{"compound": "BaRu2SiP", "space_group": "I4mm", "method": "r2SCAN+SOC", "density of states within about 0.2 eV of the Fermi energy [states/eV per atom]": 0.407}
{"compound": "NbWCN", "space_group": "P3m1", "method": "DFT-LDA", "density of states within about 0.2 eV of the Fermi energy [states/eV per atom]": 0.453}
{"compound": "Ti2V2SiGe", "space_group": "I4mm", "method": "DFT-LDA", "density of states within about 0.2 eV of the Fermi energy [states/eV per atom]": 0.592}
{"compound": "VWZn", "space_group": "P3m1", "system": "(11-20) plane strained biaxially by +2%, remaining dimensions unchanged", "method": "BEEF-vdW", "density of states within about 0.2 eV of the Fermi energy [states/eV per atom]": 0.890, "Fermi-surface average of v_F [10⁵ m/s]": 2.668, "strain energy [meV per atom]": 15.18, "average in-plane stress (tensile positive) [GPa]": 7.932}
{"compound": "MgY2", "space_group": "I4/mmm", "system": "+1.5% biaxial strain in the (100) plane", "method": "HSE06 hybrid DFT", "density of states within about 0.2 eV of the Fermi energy [states/eV per atom]": 0.831, "Fermi-surface average of v_F [10⁵ m/s]": 2.946, "strain energy [meV per atom]": 3.087, "average in-plane stress (tensile positive) [GPa]": 1.078}
{"compound": "copper(II) selenide", "space_group": "C2/m", "method": "GGA-PBEsol", "density of states within about 0.2 eV of the Fermi energy [states/eV per atom]": 0.414, "Fermi-surface average of v_F [10⁵ m/s]": 5.437}
{"compound": "Mn3Co4Al", "space_group": "Cmmm", "system": "+0.75% isotropic strain within the (001) plane", "method": "GAM", "density of states within about 0.2 eV of the Fermi energy [states/eV per atom]": 1.125, "spin polarization near E_F [%]": -7.96, "maximum local spin moment [μB]": 3.040}
{"compound": "VReSe4", "space_group": "Cm", "system": "at 4 GPa", "method": "MVS", "density of states within about 0.2 eV of the Fermi energy [states/eV per atom]": 0.328}
{"compound": "RhCo5", "space_group": "P-62m", "method": "DFT-LDA", "density of states within about 0.2 eV of the Fermi energy [states/eV per atom]": 1.117, "spin polarization near E_F [%]": -25.29, "maximum local spin moment [μB]": 1.715}
{"compound": "UPtGa5", "space_group": "P4/mmm", "method": "GGA-PBEsol", "density of states within about 0.2 eV of the Fermi energy [states/eV per atom]": 0.904, "spin polarization near E_F [%]": 54.65}
{"compound": "BaCuZn3", "space_group": "Pm-3m", "system": "on the lattice of BaPtZn3", "method": "r2SCAN meta-GGA", "density of states within about 0.2 eV of the Fermi energy [states/eV per atom]": 0.579, "arithmetic mean of the Voigt and Reuss shear moduli [GPa]": 21.67, "isotropic Young's modulus in the Voigt–Reuss–Hill (VRH) scheme [GPa]": 54.28, "elastic stiffness constant C11 [GPa]": 96.94, "elastic stiffness constant C12 [GPa]": 6.31, "elastic stiffness constant C44 [GPa]": 12.57}
{"compound": "YMnOTe2", "space_group": "C2/m", "method": "GGA-PBEsol", "density of states within about 0.2 eV of the Fermi energy [states/eV per atom]": 0.366, "spin polarization near E_F [%]": 5.15, "maximum local spin moment [μB]": 3.964}
{"compound": "CuSn3", "space_group": "Pm-3m", "system": "in the CuIn3 lattice", "method": "DFT-LDA", "remark": "doubtful", "density of states within about 0.2 eV of the Fermi energy [states/eV per atom]": 0.304, "Fermi-surface average of v_F [10⁵ m/s]": 10.35}
{"compound": "Hf2CoAl3", "space_group": "Cmmm", "system": "in the Ti2CoAl3 lattice", "method": "r2SCAN meta-GGA", "density of states within about 0.2 eV of the Fermi energy [states/eV per atom]": 0.745}
{"compound": "RuPtCuAl3", "space_group": "Pmm2", "method": "PBEsol+SOC", "density of states within about 0.2 eV of the Fermi energy [states/eV per atom]": 0.770, "maximum local spin moment [μB]": 0.571, "maximum absolute site-resolved orbital moment m_orb [μB]": 0.040}
{"compound": "UNi5Al2", "space_group": "I4/mmm", "method": "PBEsol+SOC", "density of states within about 0.2 eV of the Fermi energy [states/eV per atom]": 1.160, "maximum local spin moment [μB]": 0.832, "maximum absolute site-resolved orbital moment m_orb [μB]": 1.378}
{"compound": "Ta3Cr3Ge2", "space_group": "R32", "method": "DFT-LDA", "density of states within about 0.2 eV of the Fermi energy [states/eV per atom]": 0.536}
{"compound": "PbSiC2", "space_group": "R3m", "method": "r2SCAN+rVV10", "density of states within about 0.2 eV of the Fermi energy [states/eV per atom]": 0.233}
{"compound": "RbGeO", "space_group": "I4/mmm", "system": "at 3 gigapascals", "method": "GGA-PBEsol", "density of states within about 0.2 eV of the Fermi energy [states/eV per atom]": 0.253}
{"compound": "Pt3S2Se2Te2", "space_group": "P3m1", "system": "+3% uniaxial strain along [11-20]", "method": "rev-vdW-DF2", "density of states within about 0.2 eV of the Fermi energy [states/eV per atom]": 0.339, "strain energy [meV per atom]": 6.757, "uniaxial tensile stress (negative in compression) [GPa]": 3.489}
{"compound": "Ta4RhNi", "space_group": "I422", "method": "optB86b-vdW", "density of states within about 0.2 eV of the Fermi energy [states/eV per atom]": 0.859}
{"compound": "MgInSnSb", "space_group": "P4mm", "method": "r2SCAN-L", "remark": "doubtful", "density of states within about 0.2 eV of the Fermi energy [states/eV per atom]": 0.383, "Fermi-surface average of v_F [10⁵ m/s]": 9.108}
{"compound": "Ti6PdSe2", "space_group": "P-62m", "system": "in the Zr6PdSe2 lattice", "method": "r2SCAN meta-GGA", "density of states within about 0.2 eV of the Fermi energy [states/eV per atom]": 0.754, "arithmetic mean of the Voigt and Reuss shear moduli [GPa]": 30.35, "isotropic Young's modulus in the Voigt–Reuss–Hill (VRH) scheme [GPa]": 73.88, "elastic stiffness constant C11 [GPa]": 83.82, "elastic stiffness constant C12 [GPa]": 26.60, "elastic stiffness constant C13 [GPa]": 20.53}
{"compound": "TiPt2S2Se4", "space_group": "P3m1", "system": "at 0.5 GPa", "method": "SCAN", "density of states within about 0.2 eV of the Fermi energy [states/eV per atom]": 0.218}
{"compound": "Fe4PtPd2Ni3", "space_group": "P4mm", "method": "r2SCAN meta-GGA", "density of states within about 0.2 eV of the Fermi energy [states/eV per atom]": 0.755, "spin polarization near E_F [%]": -58.58, "arithmetic mean of the Voigt and Reuss shear moduli [GPa]": 68.68, "isotropic Young's modulus in the Voigt–Reuss–Hill (VRH) scheme [GPa]": 184.3, "elastic stiffness constant C11 [GPa]": 313.2, "elastic stiffness constant C12 [GPa]": 91.83}
{"compound": "gold(II) sulfate", "space_group": "I-4", "method": "GGA-PBEsol", "remark": "doubtful: a missing or small moment may come from starting with too little spin, or none", "density of states within about 0.2 eV of the Fermi energy [states/eV per atom]": 0.686}
{"compound": "CoNi3S4", "space_group": "P-43m", "method": "SOGGA", "density of states within about 0.2 eV of the Fermi energy [states/eV per atom]": 0.737, "spin polarization near E_F [%]": 27.64, "maximum local spin moment [μB]": 0.880}
{"compound": "NiB4", "space_group": "R-3m", "system": "+0.8% isotropic strain within the (0001) plane", "method": "OFR2", "density of states within about 0.2 eV of the Fermi energy [states/eV per atom]": 0.177, "strain energy [meV per atom]": 1.114, "average in-plane stress (tensile positive) [GPa]": 3.249}
{"compound": "Nb2Ru5Al", "space_group": "Pmmm", "method": "WC", "density of states within about 0.2 eV of the Fermi energy [states/eV per atom]": 0.890}
{"compound": "Sc2SbSe", "space_group": "R-3m", "method": "HSE06 hybrid DFT", "density of states within about 0.2 eV of the Fermi energy [states/eV per atom]": 0.381, "Fermi-surface average of v_F [10⁵ m/s]": 6.128}
{"compound": "BaMgZn5P2", "space_group": "P4/mmm", "method": "HSE06 hybrid DFT", "remark": "doubtful", "density of states within about 0.2 eV of the Fermi energy [states/eV per atom]": 0.262}
{"compound": "Ir2AlB", "space_group": "Cmcm", "method": "GGA-PBEsol", "density of states within about 0.2 eV of the Fermi energy [states/eV per atom]": 0.255}